{"formula": "Y₄InAlN₆", "sg": "P3m1", "case": "neutral In_Y (site 4 of 4), pure-element reservoirs, 36-atom supercell", "xc": "DFT (LDA)", "remark": "doubtful: it includes the strain energy of another functional's geometry", "formation enthalpy [eV]": 4.2}
{"formula": "NaCdSb", "sg": "Pnma", "case": "neutral Cd_Na, pure-element reservoirs, 24-atom supercell", "xc": "optB88-vdW", "remark": "doubtful: it includes the strain energy of another functional's geometry", "formation enthalpy [eV]": 1.4}
{"formula": "GdScFe₄", "sg": "F4̄3m", "case": "neutral Gd_Sc, pure-element reservoirs, 24-atom supercell", "xc": "SevenNet-l3i5 (machine-learned potential)", "remark": "not the ground state", "formation enthalpy [eV]": 0.9}
{"formula": "2H-SiC", "sg": "P63mc", "case": "neutral C vacancy, 36-atom cell, C-rich", "xc": "MACE-MPA-0 (machine-learned potential)", "formation enthalpy [eV]": 3.3}
{"formula": "SnP3", "sg": "R-3m", "case": "neutral P vacancy, 32-atom cell, P-rich", "xc": "PET-MAD-S 1.6 (machine-learned potential)", "formation enthalpy [eV]": 1.3}
{"formula": "LaPd₂As₂", "sg": "I4/mmm", "case": "neutral Laᵢ, pure-element reservoirs, 25-atom supercell", "xc": "DFT-PBE", "formation enthalpy [eV]": 2.7}
{"formula": "L10 MnGa", "sg": "P4/mmm", "case": "neutral Ga-on-Mn antisite, 32-atom cell, Ga-rich", "xc": "vdW-DF-C09", "remark": "doubtful: it includes the strain energy of another functional's geometry", "formation enthalpy [eV]": 0.6}
{"formula": "lead zirconate titanate 50/50 (Pb₂ZrTiO₆)", "sg": "Pm", "case": "neutral V_O (next to 2 Ti), pure-element reservoirs, 30-atom supercell", "xc": "DFT-PBEsol", "formation enthalpy [eV]": 4.7}
{"formula": "δ-molybdenum mononitride", "sg": "P6₃mc", "case": "neutral V_Mo (site 2 of 2), supercell size: 32 atoms, chemical potential limit: N-rich", "xc": "SevenNet-l3i5 (machine-learned potential)", "formation enthalpy [eV]": 0.3}
{"formula": "Hf₃GeO₈", "sg": "P4̄3m", "case": "neutral V_O (4-fold site), pure-element reservoirs, 24-atom supercell", "xc": "r2SCAN+rVV10", "remark": "doubtful: it includes the strain energy of another functional's geometry", "formation enthalpy [eV]": 4.8}
{"formula": "In₃GaAs₄", "sg": "P4̄3m", "case": "neutral In_As, pure-element reservoirs, 32-atom supercell", "xc": "DFT-PBE", "formation enthalpy [eV]": 2.1}
{"formula": "Be₄NiSi", "sg": "F4̄3m", "case": "neutral Ni_Be, pure-element reservoirs, 24-atom supercell", "xc": "DFT-PBE", "remark": "doubtful: it includes the strain energy of another functional's geometry", "formation enthalpy [eV]": -1.6}
{"formula": "potassium chloropalladite (K₂PdCl₄)", "sg": "P4/mmm", "case": "neutral V_Cl, referenced to the elemental phases, 28 atoms per supercell, biaxial ε∥ = +0.75% in (001)", "xc": "vdW-DF-cx", "formation enthalpy [eV]": 3.1}
{"formula": "GeSi₂N₄", "sg": "Pm", "case": "neutral V_N (site 5 of 8), pure-element reservoirs, 28-atom supercell", "xc": "DFT-PBE", "formation enthalpy [eV]": 5.3}
{"formula": "Si₂COS", "sg": "Cc", "case": "neutral V_O, pure-element reservoirs, 30-atom supercell", "xc": "DFT-PBEsol", "formation enthalpy [eV]": 5.0}
{"formula": "WMoSi₄", "sg": "C2/m", "case": "neutral V_Si (next to 3 Mo, 5 Si and 2 W), pure-element reservoirs, 36-atom supercell", "xc": "DFT-PBEsol", "formation enthalpy [eV]": 3.0}
{"formula": "MgZn7O8", "sg": "P3m1", "case": "neutral O vacancy (site 7 of 8), 48-atom cell, from the pure elements", "xc": "DFT-r2SCAN", "remark": "doubtful: it includes the strain energy of another functional's geometry", "formation enthalpy [eV]": 4.1}
{"formula": "rhombohedral Sb", "sg": "R-3m", "case": "neutral N interstitial, under -2% of biaxial strain in the (0001) plane, 32-atom cell, from the pure elements", "xc": "DFT-PBEsol", "formation enthalpy [eV]": 1.7}
{"formula": "MgCaO2", "sg": "R-3m", "case": "neutral O interstitial, 28-atom cell, from the pure elements", "xc": "DFT-PBEsol", "formation enthalpy [eV]": 1.6}
{"formula": "HfZr₃O₈", "sg": "Amm2", "case": "neutral V_O (site 6 of 6), pure-element reservoirs, 24-atom supercell", "xc": "DFT-PBEsol", "formation enthalpy [eV]": 6.2}
{"formula": "rock-salt TaC", "sg": "Fm-3m", "case": "neutral Ta vacancy, 32-atom cell, Ta-rich", "xc": "MACE-MPA-0 (machine-learned potential)", "formation enthalpy [eV]": 3.8}
{"formula": "CuZnO₂", "sg": "P3m1", "case": "neutral Cu_Zn, pure-element reservoirs, 36-atom supercell", "xc": "MACE-MPA-0 (machine-learned potential)", "formation enthalpy [eV]": 2.1}
{"formula": "Si₂CGe", "sg": "P3m1", "case": "neutral Si_Ge (site 1 of 3), pure-element reservoirs, 36-atom supercell", "xc": "PET-OMAD-S (machine-learned potential)", "formation enthalpy [eV]": -0.2}
{"formula": "ScHf₂C₃", "sg": "P3̄m1", "case": "neutral V_Sc, pure-element reservoirs, 24-atom supercell", "xc": "DFT-PBEsol", "formation enthalpy [eV]": 8.7}
{"formula": "In₂GaAlO₆", "sg": "R3", "case": "neutral V_In (site 1 of 2), pure-element reservoirs, 40-atom supercell", "xc": "MACE-MPA-0 (machine-learned potential)", "formation enthalpy [eV]": 6.6}
{"formula": "W₃Ge₂Si₄", "sg": "Fmm2", "case": "neutral V_W (next to 2 Ge and 8 Si), pure-element reservoirs, 27-atom supercell", "xc": "DFT-PBEsol", "formation enthalpy [eV]": 3.0}
{"formula": "HfZrCN", "sg": "P3m1", "case": "neutral V_N, pure-element reservoirs, 36-atom supercell", "xc": "DFT (LDA)", "formation enthalpy [eV]": 3.1}
{"formula": "NaLiAu₂Ge₂", "sg": "Imm2", "case": "neutral V_Au, pure-element reservoirs, 24-atom supercell", "xc": "PET-OMat-S (machine-learned potential)", "formation enthalpy [eV]": 1.2}
{"formula": "Li₇Pb₂", "sg": "Cmmm", "case": "neutral Li_Pb (next to 13 Li and 1 Pb), supercell size: 36 atoms, chemical potential limit: Pb-rich", "xc": "MACE-MPA-0 (machine-learned potential)", "formation enthalpy [eV]": 1.5}
{"formula": "Si₄Ge₃C", "sg": "P4̄3m", "case": "neutral V_Ge, pure-element reservoirs, 32-atom supercell", "xc": "SCAN", "remark": "doubtful: it includes the strain energy of another functional's geometry", "formation enthalpy [eV]": 2.6}
{"formula": "GeSi2C2Sn", "sg": "P3m1", "case": "neutral Si-on-Ge antisite (site 2 of 2), 36-atom cell, from the pure elements", "xc": "DFT (LDA)", "remark": "doubtful: it includes the strain energy of another functional's geometry", "formation enthalpy [eV]": -0.2}
{"formula": "KBBF (KBe2BO3F2)", "sg": "R32", "case": "neutral B vacancy, 36-atom cell, from the pure elements", "xc": "DFT-PBEsol", "remark": "doubtful: it includes the strain energy of another functional's geometry", "formation enthalpy [eV]": 11.6}